At the DD-PBE0 on HSE06 geometries level, the C$_\text{i}$–C$_\text{i}$ complex in elemental silicon (Si) (charge -1, spin 1/2, about Cs symmetry, nucleus: Si with 1 C at 1.79 Å and 3 Si at 2.33 to 2.38 Å, 1.79 Å from the atom with the most spin) (remark: the isotropic part lacks core polarization) shows an isotropic ²⁹Si hyperfine coupling a of 24.5 MHz and an axial ²⁹Si hyperfine coupling b (A∥ = a + 2b) of 0.78 MHz.